Calculations on Rh3InPb2 in P6/mmm with r2SCAN+rVV10, from the Fermi surface yield a mean free-carrier plasma frequency ωpl of 4.59 eV. With r2SCAN, we obtain for ScOsB2 in Pnma a modulus of rigidity (G) of 139.2 GPa and an elastic modulus of 350 GPa. With PBEsol, harmonic, we obtain for natisite-type Li2TiSiO5 a lowest Γ-point optical phonon frequency (PBEsol, negative if imaginary) of -35 1/cm, a PBEsol maximum zone-center phonon frequency without the nonanalytic term of 983 1/cm, a lowest cell-doubling zone-boundary phonon frequency from PBEsol (imaginary frequencies given as negative) of -91 1/cm, a PBEsol minimum phonon frequency ω_min (negative if imaginary, otherwise set to 0) of -91 1/cm and a PBEsol highest phonon frequency ω_max of 1027 1/cm. Calculations on KNaTeS2 in Cmc2_1 with r2SCAN yield a theoretical direct band gap of 1.47 eV. Calculations on KPb2Se2Br in I4/mmm with HSE06 yield a theoretical band-gap energy of 1.63 eV. Calculations on Rb2Pb2O3 in I213 with r2SCAN+rVV10 yield an enthalpy of formation of -1.43 eV/atom. Calculations on Zr7B10N2 in R-3m with PBEsol, harmonic yield a lowest Γ-point optical phonon frequency (PBEsol, negative if imaginary) of 86 1/cm, a PBEsol maximum zone-center phonon frequency without the nonanalytic term of 779 1/cm, a lowest cell-doubling zone-boundary phonon frequency from PBEsol (imaginary frequencies given as negative) of 44 1/cm, a PBEsol minimum phonon frequency ω_min (negative if imaginary, otherwise set to 0) of 0 1/cm, a PBEsol highest phonon frequency ω_max of 785 1/cm and an average phonon frequency (PBEsol) of 459 1/cm. With r2SCAN+rVV10, for the best-conducting or the mean polarisation, we obtain for Li2ZnGa in R-3m a lowest plasmon energy for the most conductive or the average polarisation of 2.26 eV. With PBEsol, we obtain for ThRuBi in F-43m an enthalpy of formation of -0.37 eV/atom. With PBEsol, from the optical spectrum, we obtain for TaSeS in P6_3mc (wavelength: 633, thickness: 200) a free-carrier plasma frequency ωp of 3.33 eV. With HSE06, we obtain for BaSr2Br5Cl in Pm an enthalpy of formation of -2.41 eV/atom. With r2SCAN, we obtain for KNa2BO3 in Pmmn a net magnetization of 0.00 μB per atom.